First-principles data

r2SCAN+rVV10 run on polar orthorhombic (Pca21) Hf0.5Zr0.5O2 with Y on 12.5% of the cation sites and compensating vacancies on 3.12% of the O sites, clamped to the polar phase's (001) plane at 0% biaxial strain, in its own lowest orientation, one quasi-random Hf14Zr14Y4O62 cell finished: cell volume normalised by the number of cation sites = 34.21 Å^3, (σxx + σyy)/2 with z along the plane normal, tensile positive = 0.0 GPa